According to PBE, rock-salt LuTe [Fm-3m] has a D(E) averaged from about 0.2 eV below to about 0.2 eV above E_F of 0.588 states/eV per atom and an average Fermi velocity of 7.733 10⁵ m/s.